{"compound": "ordered Ga0.8Al0.2N", "space_group": "R3m", "method": "PET-OMAD-S (machine-learned potential)", "volume per atom [Å³/atom]": 11.2}
{"compound": "HfZrO4", "space_group": "Pmmn", "system": "2 + 2 superlattice", "method": "r2SCAN", "volume per atom [Å³/atom]": 11.2}